Simulation summary

r2SCAN gives a neutral Ag interstitial in CsAg3F6 [P1] (30-atom cell) (remark: doubtful: the moment doesn't fit the electron count, so bands are partly filled on this k-mesh) a net spin magnetization integrated over the cell of 2.691 μB and a highest spin moment of any atom of 0.512 μB.
LAK gives S-site As (As_S) in Zn₄O₃S [I-42m, #121] (substituted fraction x = 1/4) (remark: doubtful) a net spin magnetization integrated over the cell of 0.334 μB and a highest spin moment of any atom of 0.105 μB.
r2SCAN gives O-site N (N_O) (site 2 of 3) in Ca₃MgO₄ [Pmmm, #47] (substituted fraction x = 1/16) a net spin magnetization integrated over the cell of 1 μB.
r²SCAN+D4 predicts that Br-site Se (Se_Br) (3-fold site) in Ba₄SbBr₅ [C2/m, #12] (substituted fraction x = 1/15) has a net spin magnetization integrated over the cell of 1 μB and a highest spin moment of any atom of 0.282 μB.
r²SCAN+D3(BJ)-ATM predicts that Pt-site Lu (Lu_Pt) in half-Heusler TiPtGe [F-43m, #216] (substituted fraction x = 1/8) has a net spin magnetization integrated over the cell of 3 μB and a highest spin moment of any atom of 1.236 μB.
PBEsol gives Au substituting for Ti in tetragonal SrTiO3 [I4/mcm] (1 in 8) (remark: doubtful) a net spin magnetization integrated over the cell of 0.111 μB and a highest spin moment of any atom of 0.043 μB.
r2SCAN predicts that P substituting for O (next to 3 Mg and 1 Zn) in MgZnO2 [Pmc21] (1 in 16) has a net spin magnetization integrated over the cell of 1 μB and a highest spin moment of any atom of 0.409 μB.
PBEsol predicts that a neutral Sn-on-Se antisite in rock-salt SnSe [Fm-3m] (32-atom cell) (remark: doubtful: the moment doesn't fit the electron count, so bands are partly filled on this k-mesh) has a net spin magnetization integrated over the cell of 0.653 μB and a highest spin moment of any atom of 0.074 μB.